Simulation summary

Zr atom dissolved interstitially in amorphous Ta50N32O18, largest-void insertion with ionic relaxation, mean of the per-site values
functional: r²SCAN
remark: a learned potential made the glass
QB(Zr) at the TS of the lowest-Ea hop: 2.25 e
atoms-in-molecules (AIM) volume of Zr at the saddle of the easiest diffusion jump: 12.3 Å3
magnetic moment of Zr at the easiest hop's saddle: 0 μB
dNN(Zr) at the saddle point of the lowest-barrier hop: 2.02 Å

monoclinic zirconium(IV) oxide (P21/c, monoclinic), Ag incorporated on the Zr sublattice (Ag_Zr), charge -3, atom: Zr with 7 O at 1.93 to 2.33 Å, 3.9 Å from the defect
functional: r²SCAN
ground-state Bader charge of Zr: 2.61 e
Zr Bader charge variation ΔQ with respect to the perfect lattice: -0.05 e